{"formula": "C14H8O2", "sg": "P2_1/c, #14", "case": "at 1 GPa", "xc": "rVV10", "me* [m0]": 2.45}
{"formula": "EuCa6", "sg": "R-3", "case": "+2.4% biaxial strain in the (0001) plane, other dimensions held", "xc": "HSE", "magnetic moment [μB per atom]": 1.19}
{"formula": "BiMn2Sb3", "sg": "Fmm2, #42", "case": "constrained to the Ti2BiSb3 lattice", "xc": "GGA-PBEsol", "calculated Eg [eV]": 0.00}
{"formula": "AgAuH6Rb2", "sg": "I4/mmm, #139", "xc": "WC", "remark": "without LO-TO splitting", "ω_max(Γ) [cm⁻¹]": 1829}
{"formula": "Hg4STe3", "sg": "P3m1", "xc": "GGA-PBEsol", "remark": "without LO-TO splitting", "ω_max(Γ) [cm⁻¹]": 238}
{"formula": "O2SeY4", "sg": "R-3m, #166", "case": "+1% (11-20) biaxial strain", "xc": "HSE", "average volume per atom [Å³ per atom]": 19.7}
{"formula": "Ge4MoW", "sg": "Cmmm, #65", "case": "at 8 GPa", "xc": "TM", "mean density of states in a window of roughly ±0.2 eV centred on EF [states/eV per atom]": 0.190}
{"formula": "Al5B2P2As5", "sg": "R3m", "xc": "MACE-MPA-0 (machine-learned potential)", "polycrystalline shear modulus in the Voigt-Reuss-Hill approximation [GPa]": 34.86, "Young's modulus E in the Hill approximation [GPa]": 91.94, "elastic stiffness coefficient c11 [GPa]": 129.7, "elastic stiffness coefficient c12 [GPa]": 63.01, "elastic stiffness coefficient c13 [GPa]": 52.45, "elastic stiffness coefficient c33 [GPa]": 168.1}